Computed values

r²SCAN predicts that C at the (11-22)[1-100] symmetric tilt boundary in hexagonal close-packed Ru (interstitial, 4.23 solute atoms/nm²) has a min. C-Ru interatomic distance, d_min of 2.07 angstrom, a q_Bader(C solute) of -0.84 e and a normal expansion relative to the clean grain boundary of 0.16 angstrom.